DFT results

With RPBE, we obtain for the (110) surface of LiCuMnO4 (Imma) (remark: on (110), N next to Mn, H to O) an energy of NH3's fragments side by side in RPBE of -0.06 eV.